DFT results

the dissociation of adsorbed HCOOH into adsorbed CHOH and O on Ir(211) with 1.6 preadsorbed Cp ligands per nm² (1.82 nm² cell) was studied in rev-vdW-DF2, where its O-C distance in the transition state (breaking bond) equals 1.98 Å, its magnitude of the transition state's imaginary frequency (rigid slab) equals 388 cm-1, its net Bader charge on the adsorbate in the transition state equals -0.57 e and its zero-point correction to the forward barrier equals -0.05 eV.